We ran HSE on K3IBr2 (P-3m1) and found that its computed energy band gap is 4.85 eV.
We ran HSE on KAg2YCl6 (R3, #146) and found that its computed energy band gap is 4.05 eV.
We ran r2SCAN+rVV10 on BaPbIn2I6 (R3, #146) and found that its computed energy band gap is 2.50 eV.
We ran HSE on SrPdSn (C2/m, #12) and found that its computed energy band gap is 0.00 eV.